DFT results

| Formula | Space group | Case | Functional | Remark | Result |
|---|---|---|---|---|---|
| tetragonal Ga2GeSe | I-42d | calculated at 600 K | r2SCAN meta-GGA | - | κ_lat (a axis) 4.5 W m⁻¹ K⁻¹; b-axis lattice thermal conductivity 4.5 W m⁻¹ K⁻¹; lattice thermal conductivity along the c axis 4.5 W m⁻¹ K⁻¹ |
| tetragonal ordered Hg0.25Cd0.75Te | P-4m2 | calculated at 300 K | r²SCAN+rVV10 | - | κ_lat (a axis) 1.1 W m⁻¹ K⁻¹; b-axis lattice thermal conductivity 1.1 W m⁻¹ K⁻¹; lattice thermal conductivity along the c axis 0.84 W m⁻¹ K⁻¹ |
| Ba2MgReN4 | P21/m | at 300 K | r2SCAN meta-GGA | metallic, and in good metals electrons carry most of the heat; the lattice part leaves out scattering by electrons, so may be too high | κ_lat (a axis) 4.1 W m⁻¹ K⁻¹; b-axis lattice thermal conductivity 5.5 W m⁻¹ K⁻¹; lattice thermal conductivity along the c axis 4.6 W m⁻¹ K⁻¹ |
| orthorhombic silver metasilicate (Ag2SiO3) | P212121 | calculated at 300 K | r2SCAN meta-GGA | - | κ_lat (a axis) 2.0 W m⁻¹ K⁻¹; b-axis lattice thermal conductivity 1.1 W m⁻¹ K⁻¹; lattice thermal conductivity along the c axis 1.4 W m⁻¹ K⁻¹ |
| Y2MgMnO6 | P21/c | at 300 K | r²SCAN+U | - | κ_lat (a axis) 7.1 W m⁻¹ K⁻¹; b-axis lattice thermal conductivity 7.0 W m⁻¹ K⁻¹; lattice thermal conductivity along the c axis 7.2 W m⁻¹ K⁻¹ |
| tetragonal ErZnAsO | P4/nmm | calculated at 300 K | r2SCAN meta-GGA | - | κ_lat (a axis) 7.1 W m⁻¹ K⁻¹; b-axis lattice thermal conductivity 7.1 W m⁻¹ K⁻¹; lattice thermal conductivity along the c axis 2.6 W m⁻¹ K⁻¹ |
| tetragonal La2NHTe | I-4m2 | calculated at 600 K | r2SCAN meta-GGA | - | κ_lat 2.6 W m⁻¹ K⁻¹; lattice thermal conductivity κ_pure of isotopically pure material 2.6 W m⁻¹ K⁻¹; lattice thermal conductivity of a polycrystal with 100 nm grains 2.1 W m⁻¹ K⁻¹; thermal diffusivity α (lattice only) 1.5 mm²/s; ρc_v 1.72 MJ/(m³ K); anharmonic phonon linewidth as a percentage of phonon frequency (weighted by heat capacity) 4.0 |
| orthorhombic InAsSe | Pnma | calculated at 600 K | r²SCAN+rVV10 | - | κ_lat 2.4 W m⁻¹ K⁻¹; lattice thermal conductivity κ_pure of isotopically pure material 2.4 W m⁻¹ K⁻¹; lattice thermal conductivity of a polycrystal with 100 nm grains 1.8 W m⁻¹ K⁻¹; thermal diffusivity α (lattice only) 1.6 mm²/s; ρc_v 1.53 MJ/(m³ K); anharmonic phonon linewidth as a percentage of phonon frequency (weighted by heat capacity) 3.3 |
| orthorhombic ZnNiPtO4 | Imma | calculated at 300 K | r²SCAN+U | - | κ_lat (a axis) 27 W m⁻¹ K⁻¹; b-axis lattice thermal conductivity 49 W m⁻¹ K⁻¹; lattice thermal conductivity along the c axis 33 W m⁻¹ K⁻¹ |
| tetragonal niobium oxide phosphate (NbO(PO4)) | P4/n | calculated at 300 K | r2SCAN meta-GGA | - | κ_lat (a axis) 12 W m⁻¹ K⁻¹; b-axis lattice thermal conductivity 12 W m⁻¹ K⁻¹; lattice thermal conductivity along the c axis 6.3 W m⁻¹ K⁻¹ |
| K3LuSb2 | Ibam | at 300 K | r²SCAN+rVV10 | - | κ_lat (a axis) 0.63 W m⁻¹ K⁻¹; b-axis lattice thermal conductivity 0.64 W m⁻¹ K⁻¹; lattice thermal conductivity along the c axis 1.0 W m⁻¹ K⁻¹ |
| triclinic BaAu2SnSeS3 | P1 | calculated at 300 K | r²SCAN+rVV10 | - | κ_lat (a axis) 0.89 W m⁻¹ K⁻¹; b-axis lattice thermal conductivity 0.89 W m⁻¹ K⁻¹; lattice thermal conductivity along the c axis 0.84 W m⁻¹ K⁻¹ |
| RbKCd2P2 | P-3m1 | at 300 K | r²SCAN+rVV10 | - | κ_lat (a axis) 2.6 W m⁻¹ K⁻¹; b-axis lattice thermal conductivity 2.6 W m⁻¹ K⁻¹; lattice thermal conductivity along the c axis 0.93 W m⁻¹ K⁻¹ |
| CuAuSe2S2 | P21/m | at 600 K | r2SCAN meta-GGA | - | κ_lat 2.4 W m⁻¹ K⁻¹; lattice thermal conductivity κ_pure of isotopically pure material 2.4 W m⁻¹ K⁻¹; lattice thermal conductivity of a polycrystal with 100 nm grains 1.6 W m⁻¹ K⁻¹; thermal diffusivity α (lattice only) 1.2 mm²/s; ρc_v 1.91 MJ/(m³ K); anharmonic phonon linewidth as a percentage of phonon frequency (weighted by heat capacity) 4.3 |
| monoclinic Ga2Si2O7 | P21/c | calculated at 300 K | r2SCAN meta-GGA | - | κ_lat (a axis) 11 W m⁻¹ K⁻¹; b-axis lattice thermal conductivity 10 W m⁻¹ K⁻¹; lattice thermal conductivity along the c axis 9.0 W m⁻¹ K⁻¹ |
| triclinic CaNiP2O7 | P-1 | calculated at 600 K | r²SCAN+U | - | κ_lat (a axis) 1.5 W m⁻¹ K⁻¹; b-axis lattice thermal conductivity 1.8 W m⁻¹ K⁻¹; lattice thermal conductivity along the c axis 1.4 W m⁻¹ K⁻¹ |